First-principles data

- CaNi3Ge2 in P6/mmm: r2SCAN avg. Bader vol. (Ca) 13.0 Å^3, avg. Bader vol. (Ni) 14.7 Å^3, avg. Bader vol. (Ge) 15.9 Å^3